DFT results

Crystal	Case	Functional	Remark	Result
hydroxylated α-cristobalite SiO₂(101) (single silanols, 4.9 OH/nm²)	reaction O-H* + SiH3Cl → O-SiH3* + HCl (first ligand exchange), computational cell spanning 1.63 nm^2	transition-state theory on HSE06-D3(BJ)//r2SCAN+rVV10 with a ωB97M-V cluster correction	r2SCAN+rVV10 missed its lab check on barriers	log10 of the first-order rate constant in s⁻¹ for barrier crossing from the adsorbed state at 300 °C 4.5; log10 of the first-order rate constant in s⁻¹ for barrier crossing from the adsorbed state at 400 °C 5.6
amorphous Si₃N₄ substrate covered with NH₂ at 4.3 per nm² and NH at 4.3 per nm²	etch step (*N)2(*NH)Si(NH2) + HF(g) + NH3(g) → (*N)(*NH)SiF(NH2) + *NH + NH3(g) (HF breaking the Si-N back bond (to *N), with NH3 as the proton's relay), at the Si atom initially coordinated to four N atoms at 1.71, 1.71, 1.81 and 1.85 Å, breaking the 1.81 Å bond, 1.16 nm² supercell	transition-state theory on HSE06-D3(BJ)//r2SCAN+rVV10	r2SCAN+rVV10 missed its lab check on barriers; a lower path may exist; a proton is already shared or passed in the adsorbed state; its edge-sharing tetrahedra may be unusually reactive; one patch of a glass that a learned potential made; one site of one small amorphous model; the surface is metastable, as it has a lower form	base-10 logarithm of the first-order rate constant in s⁻¹ for reaction of the adsorbed reactant at 25 °C -23.3; base-10 logarithm of the first-order rate constant in s⁻¹ for reaction of the adsorbed reactant at 250 °C -7.4; base-10 logarithm of the first-order rate constant in s⁻¹ for reaction of the adsorbed reactant at 600 °C 1.1